First-principles data

compound & space group & case & method & remark & result \\
\hline
ordered inverse spinel Zn2TiO4 & - & molybdenum on the titanium site, 1 in 4 & DFT-r2SCAN & doubtful: two programs disagree under PBEsol & largest spin moment on one atom 1.620 μB \\
Sr3Sn2O7 & Cmcm, no. 63 & hydrogen on the oxygen site (site 1 of 4), 1 in 28 & DFT-r2SCAN & - & substitution energy 5.03 eV \\